DFT results

[optB88-vdW//r2SCAN+rVV10] amorphous Al2O3 with 7.2 OH per nm², reaction Mo(CO)6 → Mo(CO)5* + CO at a full inhibitor layer of methanethiol (bound by MeSH + OH* → CH3S* + H2O; 4.5 per nm²), less one molecule per cell,, 1.11 nm² cell (remark: not checked against measurements; from a constrained structure, not a true saddle; one patch of a glass that a learned potential made; the slab has a lower form): transition-state energy relative to the separated reactants = 1.55 eV, Ea from the adsorbed state = 2.40 eV
[ωB97M-V//r2SCAN+rVV10] methylated amorphous SiO₂ with 2.8 Si-CH₃/nm² and 1.4 OH/nm² (model of SiOCH), reaction O-H* + Hf(NMe2)4 → O-Hf(NMe2)3* + HNMe2 (Hf(NMe2)4 = tetrakis(dimethylamido)hafnium) at a full inhibitor layer of (dimethylamino)trimethylsilane (bound by SiMe3(NMe2) + H* → SiC3H9* + C2H7N; 0.7 per nm²), 1.45 nm² supercell (remark: not checked against measurements; one patch of a glass that a learned potential made; the slab may have a lower form; the top may be a constrained point on the way into the layer): transition-state energy relative to the separated reactants = -0.39 eV
[ωB97M-V//r2SCAN+rVV10] OH-terminated amorphous HfO₂ (6.7 OH nm⁻²), reaction O-H* + HfCl4 → O-HfCl3* + HCl at a full inhibitor layer of 3-hexyne (bound by hexyne + H* → C6H11*; 2.5 per nm²), less one molecule per cell,, 1.19 nm² supercell (remark: not checked against measurements; one patch of a glass that a learned potential made): transition-state energy relative to the separated reactants = -1.37 eV, Ea from the adsorbed state = 0.70 eV, inhibitor-induced shift in transition-state energy (inhibited minus uninhibited surface, each at its best site) = 0.23 eV, reaction energy with the products still adsorbed, referenced to the separated reactants = -2.00 eV, reaction energy including product desorption, relative to the separated reactants = -1.52 eV
[rev-vdW-DF2//r2SCAN+rVV10] bare W(110), reaction [C2H3O2]* + HfCp(NMe2)3 → NMe2* + [C2H3O2]Hf(C5H5)(NMe2)2* (HfCp(NMe2)3 = (cyclopentadienyl)tris(dimethylamido)hafnium) at a full inhibitor layer of acetic acid (bound by AcOH → C2H3O2* + ½ H2; 7.4 per nm²), less one molecule per cell,, 1.48 nm² cell (remark: not checked against measurements; from a constrained structure, not a true saddle): transition-state energy relative to the separated reactants = 6.28 eV, Ea from the adsorbed state = 6.70 eV
[ωB97M-V//r2SCAN+rVV10] β-Si₃N₄(0001) surface terminated with 6.0 OH nm⁻² and 6.0 NH nm⁻², reaction O-[C4H12NSi]* + HfCl4 → O-HfCl3* + [C4H12NSi]Cl at a full inhibitor layer of bis(dimethylamino)dimethylsilane (bound by SiMe2(NMe2)2 + H* → SiC4H12N* + C2H7N; 2.0 per nm²), less one molecule per cell,, 1.50 nm² supercell (remark: not checked against measurements; the slab has a lower form): transition-state energy relative to the separated reactants = 1.72 eV, Ea from the adsorbed state = 3.48 eV, reaction energy with the products still adsorbed, referenced to the separated reactants = -0.45 eV, reaction energy including product desorption, relative to the separated reactants = 0.49 eV
[r2SCAN+rVV10] clean Ru(0001) surface, reaction HfCp(NMe2)3 → C11H22HfN3* + H* (by C-H scission; HfCp(NMe2)3 = (cyclopentadienyl)tris(dimethylamido)hafnium) at a full inhibitor layer of acetic acid (bound by AcOH → C2H3O2* + ½ H2; 7.6 per nm²), 1.57 nm² supercell (remark: not checked against measurements; from a constrained structure, not a true saddle; the inhibitors move aside, over an unknown barrier): transition-state energy relative to the separated reactants = 3.81 eV, Ea from the adsorbed state = 4.40 eV, inhibitor-induced shift in transition-state energy (inhibited minus uninhibited surface, each at its best site) = 6.86 eV
[r2SCAN+rVV10] pristine (100) surface of TiN, reaction [C4H7O]* + RuCp2 → C5H5* + [C4H7O]Ru(C5H5)* (RuCp2 = bis(cyclopentadienyl)ruthenium) at a full inhibitor layer of butanal (bound by butanal → C4H7O* + ½ H2; 5.6 per nm²), less one molecule per cell,, 1.78 nm² supercell (remark: not checked against measurements; from a constrained structure, not a true saddle; the constraint may raise the top): transition-state energy relative to the separated reactants = 2.86 eV, Ea from the adsorbed state = 3.51 eV